Computed values

With r2SCAN+rVV10, we obtain for a surface O atom (bonded to 2 Hf, and to Mo of the adsorbate; 0.1 Å below the adsorbate-free surface's top heavy atom) beside intact adsorbed MoF6 on aminated m-HfO2(001) surface with bridging NH2 and bridging OH coverages of 3.8 and 3.8 nm⁻², respectively (coverage 0.95 per nm²) (remark: the surface is metastable, as it has a lower form; at best metastable, as a reacted form is lower) a distance from O to its nearest bonded Hf neighbour of 2.20 Å, a largest bond length d(O–Hf) of 2.31 Å and an O–Mo bond length to the adsorbate of 1.87 Å.